| Compound | Symmetry | System | Theory | Remark | E_form [eV per atom] | measured |
|---|---|---|---|---|---|---|
| MoSn4S10 | C2/m | sheet, 1 layer | rVV10 | - | -0.41 | - |
| triclinic Lu4Sc2IrO12 | P1 | - | mBEEF | doubtful: it includes the strain energy of another functional's geometry | -3.18 | - |
| Ge4Se3Te | P21/m | sheet, 1 layer | r2SCAN+rVV10 | - | -0.03 | - |
| V2ZnN | R-3m | - | GGA-PBEsol | - | -0.76 | - |
| tetragonal La2AsSe | P4/mmm | - | optB88-vdW | doubtful: it includes the strain energy of another functional's geometry | -1.88 | - |
| tetragonal CaYS2 | P4/mmm | - | r2SCAN meta-GGA | - | -2.35 | - |
| monoclinic Mo2P3 | C2/m | - | r2SCAN-L | doubtful: it includes the strain energy of another functional's geometry | -0.49 | - |
| hexagonal TaMo3C2N2 | P-6m2 | - | GGA-PBEsol | - | -0.56 | - |
| Al2O3 | P21/c | - | DFT-LDA | doubtful: it includes the strain energy of another functional's geometry | -3.37 | Al2O3 (α, R-3c): formation enthalpy = -1675.7 kJ/mol, or -3.4735 eV/atom |
| monoclinic Cs2KInF4 | Cm | - | GGA-PBEsol | - | -2.40 | - |
| Ga3AlAs2Sb2 | Amm2 | - | r2SCAN+D3(BJ)-ATM | - | -0.31 | - |
| monoclinic Pd6Au2Ag | C2/m | - | HSE06 hybrid DFT | doubtful: it includes the strain energy of another functional's geometry | -0.09 | - |